| Formula | Case | Method | Remark | Calculated mean energy of the Ge p level in the gap (above the valence band edge) [eV] | Calculated bottom of the Ge p level in the gap (above the valence band edge) [eV] | Calculated top of the Ge p level in the gap (above the valence band edge) [eV] | Filling of the Ge p level in the gap [%] | Share on Ge of the Ge p level in the gap [%] |
|---|---|---|---|---|---|---|---|---|
| Ge-substituted 2H-WSe$_2$ (P63/mmc, 2.08% of Se replaced, N_Ge = 6.7×10²⁰ cm⁻³) | non-SOC calculation, bulk layered phase, ordered array of charge-neutral dopants, undoped lattice constants from r2SCAN+rVV10 | r2SCAN on r2SCAN+rVV10 geometries | not checked against measurements; the valence band edge is ill-defined | 0.42 | 0.36 | 0.55 | 0.0 | 31 |